EAM (force field) run on MoAg (space group No. 11) (remark: doubtful) finished: bulk modulus B_0 = 125 GPa
MACE-MPA-0 (machine-learned potential) run on NbWGeSi3 (space group No. 38) finished: bulk modulus B_0 = 218 GPa
r²SCAN run on cubic calcium titanium trioxide finished: bulk modulus B_0 = 195 GPa [experiment: CaTiO3 (Pnma): bulk modulus 176 GPa]
PET-OMAD-S (machine-learned potential) run on NaAgCl2 (space group No. 123) finished: bulk modulus B_0 = 42 GPa
PBEsol run on barium zirconium oxide (space group No. 140) finished: bulk modulus B_0 = 157 GPa
PBEsol run on Ga4As3N (space group No. 215) finished: bulk modulus B_0 = 84 GPa
PET-OMat-S (machine-learned potential) run on In2GaSb3 (space group P3m1) finished: bulk modulus B_0 = 38 GPa
PET-OMat-S (machine-learned potential) run on CdGeSn4S3Se3 (space group No. 10) finished: bulk modulus B_0 = 52 GPa
PBE run on MgCdZn4O6 (space group Cm) finished: bulk modulus B_0 = 120 GPa
PBEsol run on Al4P3As (space group No. 6) finished: bulk modulus B_0 = 83 GPa
SevenNet-l3i5 (machine-learned potential) run on B1 magnesium monoxide finished: bulk modulus B_0 = 134 GPa [experiment: bulk modulus 160 GPa (periclase, single crystal, 298 K, adiabatic)]
PET-MAD-S 1.6 (machine-learned potential) run on Sc3In2N5 (space group I4/mmm) finished: bulk modulus B_0 = 191 GPa
PET-OMAD-S (machine-learned potential) run on Cs4SnTe4 (space group No. 215) finished: bulk modulus B_0 = 9 GPa
SevenNet-0+D3(BJ) (machine-learned potential) run on Tl3Al2GaSe5Te (space group No. 8) finished: bulk modulus B_0 = 24 GPa
PBE run on Ga3PAsSb (space group No. 156) finished: bulk modulus B_0 = 57 GPa
MACE-MPA-0 (machine-learned potential) run on Fe3Ni4 (space group No. 166) finished: bulk modulus B_0 = 174 GPa
MACE-MPA-0+D3(BJ) (machine-learned potential) run on CdHgZn2Se4 (space group No. 6) finished: bulk modulus B_0 = 53 GPa
r²SCAN run on galena (PbS) (space group Fm-3m) finished: bulk modulus B_0 = 61 GPa [experiment: bulk modulus 52.88 GPa (galena, 298 K)]
PET-OMat-S (machine-learned potential) run on BaFe2PAs (space group No. 107) finished: bulk modulus B_0 = 79 GPa
PW91 run on AuAg9In2 (space group No. 123) finished: bulk modulus B_0 = 97 GPa
r²SCAN run on Mg4SiGe (space group No. 123) finished: bulk modulus B_0 = 58 GPa
SevenNet-l3i5 (machine-learned potential) run on BaSrTiSnO6 (space group F-43m) finished: bulk modulus B_0 = 152 GPa
r²SCAN run on CoIrNi2Si8 (space group No. 166) finished: bulk modulus B_0 = 178 GPa
PBEsol run on Pb2ZrTiO6 (space group Fm-3m) finished: bulk modulus B_0 = 180 GPa [experiment: PbZr0.5Ti0.5O3 (alloy): bulk modulus 76 GPa (ceramic, sample possibly porous)]
Stillinger-Weber (force field) run on Zn5S4Se (space group No. 160) finished: bulk modulus B_0 = 83 GPa
PBE run on Mo2AsP (space group No. 26) finished: bulk modulus B_0 = 180 GPa
PET-OMAD-S (machine-learned potential) run on Sc3Y2InAl3N9 (space group No. 157) finished: bulk modulus B_0 = 200 GPa
r²SCAN run on SnPb5O8 (space group No. 94) finished: bulk modulus B_0 = 53 GPa
PET-MAD-S 1.6 (machine-learned potential) run on Zn6Se2STe3 (space group No. 157) finished: bulk modulus B_0 = 55 GPa
PBEsol run on Hg3ZnSe2S2 (space group No. 6) finished: bulk modulus B_0 = 58 GPa
PET-MAD-S 1.6 (machine-learned potential) run on InGaAlP3 (space group No. 44) finished: bulk modulus B_0 = 74 GPa
PET-OMAD-S (machine-learned potential) run on Rh2SbSe8 (space group No. 2) finished: bulk modulus B_0 = 57 GPa